DFT results

GaN with dual cation substitution by Li (2.08%) and Hf (4.17%) in the layered-hexagonal (h-BN-type) phase, layers held planar, 0 GPa, Ga45Hf2LiN48 quasirandom supercell, single configuration
functional: r²SCAN+rVV10
remark: not checked against measurements
lattice constant a: 3.320 Å
lattice constant c: 4.698 Å

layered hexagonal (held flat) AlN with Li on 8.33% of the cation sites and Si on 16.7% of the cation sites, stress-free, one quasi-random Al36Si8Li4N48 cell
functional: DFT-PBEsol
remark: not checked against measurements
lattice constant a: 3.288 Å
lattice constant c: 4.093 Å

zinc blende Al0.75Sc0.25N with Zn on 2.08% of the cation sites and Hf on 2.08% of the cation sites, stress-free, one quasi-random Al34Sc12HfZnN48 cell
functional: DFT (LDA)
remark: not checked against measurements
lattice constant a: 4.472 Å

zinc blende ZnO with Na on 25% of the cation sites and In on 25% of the cation sites, stress-free, one quasi-random Zn24Na12In12O48 cell
functional: r²SCAN+rVV10
remark: not checked against measurements
lattice constant a: 4.752 Å